Compound  Space group  Functional  Remark  Energy of mixing from InP and AlP in the F-43m structure [meV/atom]
AlInP2  P-4m2  DFT-LDA  doubtful: it includes the strain energy of another functional's geometry  10.19
AlIn$_3$P$_4$  P$\bar{4}$3m, #215  DFT (PBE)  -  10.84
Al$_3$InP$_4$  P$\bar{4}$3m, #215  DFT (PBE)  -  13.63